According to DD-RSH-CAM, Ti on B's site in zinc-blende BP [F-43m] (remark: less sure for a partly filled d or f shell; this method missed its lab check) has a (+/0) defect level above the top of the valence band of 1.18 eV and a (+/0) defect level below the bottom of the conduction band of 0.77 eV.
At the r2SCAN + Boltzmann transport level, hcp ruthenium (0001) surface with 7.9 fluorine atoms per square nanometer, deposited at random sites and annealed (2 structures sampled and averaged, surface repeat unit of 101 Å²) (remark: this method missed its lab check) shows a drift-momentum loss fraction 1 − p on electron scattering (specular = 0) of 0.492 and a (ρ_film − ρ0)·t/2 for a thick film with two identical surfaces of 3.52 μΩ cm nm.
At the r²SCAN level, interstitial C at the C core of the basal 30° Shockley partial in SiC [P63mc] (4H polytype, Burgers vector 1/3⟨1-100⟩, line along ⟨11-20⟩, glide plane (0001), core structure: glide set, with its core atoms paired along the line, one defect per 12.3 Å of line) shows a core-centre distance of the minimum-energy site, charge 0 of 0.7 angstrom and a Voronoi excess volume, before segregation, of its most favourable core site at charge 0 of 1.8 %.
At the rev-vdW-DF2 level, a coherent epitaxial Mo film on V(100) (remark: the same calculation in r2SCAN+rVV10 missed its lab check on wetting) shows an energy per atom to add ML 1, referenced to strain-free bulk metal (negative if wetting) of 0.21 eV, an energy per atom to add ML 2, referenced to strain-free bulk metal of 0.17 eV, an energy per atom to add ML 3, referenced to strain-free bulk metal of 0.22 eV, a change in surface energy on adding the first monolayer, relative to the bulk metal of 0.39 J/m², a monolayer binding energy per adatom, relative to atoms in vacuum, for the first ML (> 0 if bound) of 6.55 eV and an energy per atom to bury the first monolayer beneath the top substrate layer of -0.18 eV.
According to RPBE ΔSCF on r2SCAN+rVV10 geometries, a C atom (bonded to H and 2 C, and to W of the surface; C-C 1.45 to 1.46 Å, C-surface W 2.19 Å; one of 2 alike) of intact adsorbed pyridine on adsorbate-free W (110) facet (adsorption density 0.88 nm⁻²) (remark: not checked against measurements) has a core-level C 1s binding-energy shift (relative to C bonded to H and 2 C in gaseous pyridine, 1.39 and 1.39 Å from its heavy neighbours, after adding the adsorbate-free surface's work function) of -1.95 eV.
According to ωB97M-V/C-PCM//B3LYP-D4, Si(OSiH3)(OH)2–CH3 + OH⁻(aq) (Si–C cleavage, low-k SiCOH cluster model) (with 3 extra explicit water molecules and 1 M etchant, via an associative route) (remark: this method missed its lab check) has a Gibbs free energy of the reactant complex relative to the separated reactants at 25 °C of -8.4 kJ/mol, a free energy of TS1 (Si–O formation with H transfer) relative to the isolated reactants at 25 °C of 44.4 kJ/mol, a ΔG(separated reactants → intermediate adduct) at 25 °C of 22.2 kJ/mol, a ΔG of TS2 vs. separated reactants (Si–C cleavage + H transfer, 25 °C) of 118.9 kJ/mol and a Gibbs energy ΔG of the post-reactive complex relative to the reactants at infinite separation (25 °C) of -101.3 kJ/mol.
According to TASK on r2SCAN+rVV10 geometries, 2H-WS2 (P63/mmc) with Cl on 1.56% of the S sites (5.7×10²⁰ cm⁻³) (bulk layered crystal, periodic array of neutral dopants, at the undoped r2SCAN+rVV10 lattice, no spin-orbit coupling) (remark: not checked against measurements; its carriers are neither clearly free nor bound; the conduction band edge is ill-defined) has a shift ΔE of the lowest CBM-derived majority-spin level upon doping of -0.252 eV, a lowest majority-spin CBM sublevel spectral weight of 16 %, a shift of the second-lowest majority-spin component of the split CBM relative to the undoped CBM of -0.077 eV, a spectral weight of the second-lowest level into which the conduction band edge splits (majority spin) of 55 %, a shift on doping of the third-lowest level into which the conduction band edge splits (majority spin) of 0.026 eV and a spectral weight of the third-lowest level into which the conduction band edge splits (majority spin) of 13 %.
At the transition-state theory on optB88-vdW//r2SCAN+rVV10 level, the reaction Ru(tmm)(CO)3 → Ru(tmm)(CO)2* + CO (Ru(tmm)(CO)3 = tricarbonyl(trimethylenemethane)ruthenium) at a full inhibitor layer of bis(dimethylamino)dimethylsilane (bound by SiMe2(NMe2)2 + H* → SiC4H12N* + C2H7N; 1.8 per nm²), less one molecule per cell, on amorphous Al2O3 with 7.2×10¹⁴ OH/cm² (in-plane cell area 1.11 nm², pressure of the gas 10 Pa) (remark: not checked against measurements; an unconfirmed saddle; one patch of a glass that a learned potential made; the slab has a lower form; with estimated vibrations) shows an Ea(from adsorbed state, 250 °C) in the Arrhenius rate law of 1.51 eV, a common logarithm of the forward reaction rate coefficient (per second, from the adsorbed state) at 250 °C of -1.1, a base-10 logarithm of the reverse rate coefficient in s⁻¹ at 250 °C of 5.9 and a log10 of the reactive uptake coefficient at 250 °C of -10.5.
According to RPBE//r2SCAN+rVV10, a rearranged form of amorphous SiO2 with OH, after replacing 2.8 OH per nm² by Cl (1.45 nm² cell) (remark: a rebuilt layer, which a real surface needn't reach; one patch of a glass that a learned potential made) has a ΔE_vac vs. the unmodified surface (referenced to the potential deep in the slab) of 0.75 eV.
According to optB88-vdW//r2SCAN+rVV10, bis(ethylcyclopentadienyl)ruthenium adsorbed on a full inhibitor layer of acetylacetone (enol) (bound by Hacac + OH* → C5H7O2* + H2O; 2.8 per nm²), less one molecule per cell, on Cu2O(100) slab with 5.6 bridge-bonded OH per nm² (native Cu oxide model) (lateral cell area: 1.43 nm²) (remark: not checked against measurements) has a molecular ΔE_ads (negative for binding) of -1.11 eV.
At the HSE06 level, interstitial Ta in β-Si3N4 [P63/m] (charge -2, spin 1/2, about C1 symmetry, nucleus: Si with 4 N at 1.80 to 1.95 Å and 1 Ta at 2.46 Å, 2.46 Å from the atom with the most spin) (remark: a lower, rearranged state exists; the isotropic part lacks core polarization) shows a ²⁹Si isotropic hyperfine coupling constant of 31.8 MHz and an axial component b of the ²⁹Si hyperfine tensor (A∥ = a + 2b) of 1.23 MHz.
According to r²SCAN, an O atom (bonded to 4 In; 2.77 Å from the defect) at interstitial H (charge +1; as a hydroxyl; nearest metals In at 2.6 Å, In at 2.7 Å, In at 2.8 Å, In at 2.9 Å and In at 3.1 Å) in non-crystalline In2O3 (remark: such values missed their lab check; a learned potential made the glass) has a ¹⁷O quadrupolar coupling constant C_Q of 1.71 MHz and an EFG tensor asymmetry of 0.67.
At the r2SCAN + defect scattering theory level, Al on Mo's site in MoSi2 [I4/mmm] (remark: not checked against measurements; only the initial slope, as a whole at.% may add far less; may not be converged with the cell's size) shows a direction-averaged residual resistivity per atomic percent in the dilute limit of 201 μΩ cm per at.%, an a-axis residual resistivity per atomic percent in the dilute limit of 269 μΩ cm per at.% and a c-axis residual resistivity per atomic percent in the dilute limit of 65.4 μΩ cm per at.%.
At the scalar-relativistic MP2 level, an isolated pair of neutral K and Mo atoms (lowest electronic state found, head-on collision, by centre-of-mass energy) (remark: not checked against measurements; less sure, as one determinant describes the pair poorly) shows a r_min at 1 eV of 2.363 angstrom and a r_min at 3 eV of 2.035 angstrom.
According to PBEsol on r2SCAN geometries, Ni diffusion by exchange with a vacancy in hexagonal TaN [P-6m2] (N-substitutional, in a pair with V_N, rich limits at Δμi = 0 or zero vacancy formation energy, whichever is reached first, without other compounds) (remark: the same calculation in r2SCAN missed its lab check; may not be converged with the cell's size; diffusion in real samples may be far faster) has a Ta-rich activation energy for diffusion via equilibrium vacancies of 4.27 eV and a N-rich activation energy for diffusion via equilibrium vacancies of 6.94 eV.
According to G0W0@r2SCAN + r2SCAN relaxation energies, C on Hf's site in HfZrO4 [P-1] (an ordered alloy) (remark: a charge may not be stable; the host's gap may be too narrow; not converged with the cell's size; not checked against measurements) has a (−/2−) defect level above the top of the valence band of 4.85 eV.
According to rev-vdW-DF2, the reaction Al(CH3CH(CH2)CH3)2(CH3O)* → Al(CH3CH(CH2)CH3)(CH3O)* + CH3CH(CH2)CH3* on Al-terminated Al3Ta(110) (remark: the path may not begin at the reactant's pose) has a dTS(Al-C), breaking bond of 2.45 angstrom, a modulus of the imaginary harmonic frequency of the transition structure on a rigid slab of 33 1/cm, a total net Bader charge of the adsorbed species in the TS geometry of -0.88 e and a ΔE_ZPE‡ for the forward reaction of 0.02 eV.
At the r2SCAN+rVV10 on r2SCAN geometries level, the recoil ejection of GeCl from the surface of chlorine-terminated Si0.5Ge0.5 (100) in the 2×1 reconstruction with singly capped dimer atoms (kick along the outward normal to the group GeCl as a whole, which has 2 Ge-Ge and 1 Ge-Si bonds to the surface and whose Ge lies 2.05 Å below the highest atom, 1.22 nm² cell at 0 K) (remark: not checked against measurements) shows an unrelaxed removal energy of neutral GeCl (all atoms fixed) of 5.34 eV.
At the DD-PBE0 level, O_i in a-In-Ga-Zn-O (In:Ga:Zn = 2:1:3) (at a site where it rests at charge 0 as a peroxide ion, with O bonded to Zn at 1.99 Å, Zn at 2.01 Å, Zn at 2.41 Å, and O bonded to Zn at 2.05 Å, Zn at 2.18 Å, In at 2.27 Å) (remark: a learned potential made the glass; not checked against measurements, and a related check on crystals missed; a single hole may be bound too weakly; one site in one model; includes a lasting rearrangement of the glass) shows an effective electron–electron correlation energy U of -0.56 eV.
According to r²SCAN, V_Ga-mediated Si_Ga diffusion in zinc-blende GaP (path: the lowest for long-range travel, charge -2) (remark: not checked against measurements) has a migration energy barrier of 2.54 eV, a ΔVm (> 0 if the migration barrier rises under compression) of -2.0 Å³, a dE_m/dε for in-plane biaxial strain, (001) plane (ε > 0 in tension, min. over orientations) of -47 meV/%, a dE_m/dε for in-plane biaxial strain, (001) plane (ε > 0 in tension, max. over orientations) of 131 meV/%, a minimum strain derivative of the migration barrier over orientations, uniaxial stress along [110] (tensile strain positive) of -27 meV/% and a max. dE_m/dε over orientations (uniaxial stress ∥ [110], tensile ε > 0) of 73 meV/%.
According to ωB97M-V//ωB97X-D3(BJ), gaseous SnCl4(PMe3) (name: tetrachloro(trimethylphosphine)tin) has a Cl 3p weight in the excess-electron MO of the relaxed anion of 47 %, a Sn 5s weight in the excess-electron MO of the relaxed anion of 31 %, a Sn 5p weight in the excess-electron MO of the relaxed anion of 18 % and a root-mean-square orbital radius r_rms of the excess electron (relaxed anion) of 2.3 angstrom.
According to r2SCAN+rVV10, wurtzite Al0.75Sc0.25N with Y on 8.33% of the cation sites ((0001) film at +1% biaxial strain, one quasi-random Al32Sc12Y4N48 cell, uniform polarization reversal through the layered hexagonal structure) (remark: this method missed its lab check; real films switch at far lower fields) has an Ec,int from the path's maximum slope, forward direction of 21.7 MV/cm and a backward-switching intrinsic Ec, from the steepest gradient of the energy–polarization path of 20.2 MV/cm.
At the B2GP-PLYP-D3(BJ)//ωB97X-D3(BJ) level, the gas-phase ion-pair formation e⁻ + Sn(O)Me2 → Sn(O)Me⁺ (rearranged) + CH3⁻ + e⁻ (remark: not checked against measurements) shows an Eth (thermochemical, 0 K) of 7.65 eV.
At the RPBE level, a 3-atom Ru cluster on the bare NiAl(110) surface (lowest-energy structure found, unreacted with the surface) (remark: the same calculation in r2SCAN+rVV10 missed its lab check; its magnetic state differs between methods) shows an Eb/n relative to isolated adatoms (positive = attractive) of 0.39 eV, an energy required to detach a single atom from the cluster onto the bare surface as an isolated adatom of 0.45 eV, a ΔE per atom relative to bulk metal of 1.69 eV and a per-atom atomization energy of the supported cluster, to free atoms and the bare surface of 4.29 eV.
According to rev-vdW-DF2, SiH2N(CH3)2 adsorbed on the Si-terminated Mo3Si(110) surface has a r_max(Si–H), adsorbate-internal bonds of 1.69 angstrom.
At the DD-PBE0 level, chlorine substituting for oxygen in amorphous InGaZnO4 with a low density of 4.75 g/cm³ (O site originally coordinated by Ga (1.83 Å), Zn (2.00 Å) and In (2.06 Å), EF at the CBM, referenced to ½Cl2 and ½O2) (remark: a learned potential made the glass; not checked against measurements; one site in one model) shows a defect formation energy E^f[X^q] for q = +1 of 2.37 eV.
At the LC-ωPBE-D3(BJ)/SMD//B3LYP-D4 level, the aqueous cleavage of the Si-Si bond of SiH-Si at a corner of a ten-atom cage cut from silicon and capped with H, as on a (111) face (a cluster model of silicon) by F⁻ (with 3 extra explicit water molecules and 1 M etchant, via an associative route) (remark: this method missed its lab check) shows an overall free-energy barrier ΔG‡ (25 °C, largest climb from the reactants or any earlier minimum) of 132.9 kJ/mol and a log10(k_Eyring/s⁻¹) per bond at 25 °C with 1 mol/L etchant of -10.5.
At the PBE0-D3(BJ)//ωB97X-D3(BJ) level, gaseous TaCl (name: tantalum monochloride) (remark: not checked against measurements; not a one-electron transition, so may not be a spectrum's first strong band) shows a vertical detachment energy of the anion of 1.46 eV.
At the CCSD(T)//ωB97X-D3(BJ) level, dissociative ionization of gaseous CHF=CH to C2HF⁺ + H + 2e⁻ by electron impact (parent molecule: 2-fluorovinyl radical) (remark: not checked against measurements) shows an Eth (thermochemical, 0 K) of 13.22 eV.
According to r2SCAN ΔSCF on HSE06 geometries, a Hf atom (bonded to 6 O at 1.97 to 2.49 Å; 3.8 Å from the defect's centre; 0.5 Å into the amorphous HfO2 from the interface) at an O vacancy (charge 0; 4.1 Å into the amorphous HfO2 from the interface) in a stack of amorphous HfO2 film on amorphous Al2O3 (remark: atoms' shifts narrowly missed their lab check; one small model of the interface; the frozen core made Hf's shifts 21% too large in test molecules) has a ΔBE (Hf 4f, same atom, with defect minus without) of -0.59 eV.
According to PBEsol, Sr_Ga in wurtzite GaN (q = -1) (remark: from a small supercell, whose images affect the defect strongly) has an on-site force constant of Sr along the softest direction of 14.1 eV/Å², an on-site force constant of Sr along the intermediate principal axis of 15.2 eV/Å² and an on-site force constant of Sr along the stiffest direction of 15.2 eV/Å².
According to scalar-relativistic PBE0, the isolated neutral Cl–Cl diatomic system (pair energy minus the sum of the isolated-atom energies, lowest state found) (remark: not checked against measurements) has an interaction energy at a separation of 1 Å of 76.96 eV, an interaction energy at a separation of 1.1 Å of 46.73 eV, an interaction energy at a separation of 1.2 Å of 27.52 eV, an interaction energy at a separation of 1.3 Å of 15.44 eV, an interaction energy at a separation of 1.4 Å of 7.898 eV and an interaction energy at a separation of 1.5 Å of 3.237 eV.